crystal & symmetry & system & theory & remark & on-site force constant of W (softest direction) [eV/Å²] & on-site force constant of W (intermediate direction) [eV/Å²] & on-site force constant of W (stiffest direction) [eV/Å²] \\
\hline
AlSb & F-43m & W on Al's site, charge +1, 2 unpaired electrons & PBEsol & - & 13.7 & 14.1 & 14.2 \\
zincblende GeSi & - & W$_{\mathrm{Si}}$ center, ordered model, charge -1, 1 unpaired electron & r²SCAN & the force constants are rough; sensitive to a small gap between the defect's levels & 17.5 & 18.5 & 18.5 \\